{"compound": "Sb2SeTe2", "space_group": "R3m", "system": "nanosheet, 2 monolayers", "method": "RPBE+D3(BJ)", "remark": "doubtful", "conduction band minimum below the vacuum level [eV]": 3.98}
{"compound": "WTaN2", "space_group": "Imm2", "method": "LDA", "DOS near E_F (about ±0.4 eV) [states/eV per atom]": 0.371}
{"compound": "anti-CdCl2-type cesium oxide", "space_group": "R-3m", "system": "(11-20) facet, slab thickness = 6.2 Å", "method": "SCAN", "ionisation energy [eV]": 2.33}
{"compound": "Ge3Si", "space_group": "R-3m", "system": "(10-11) facet, 3.4 Å slab, dangling bonds saturated with H", "method": "PBEsol", "conduction band minimum below the vacuum level [eV]": 3.12}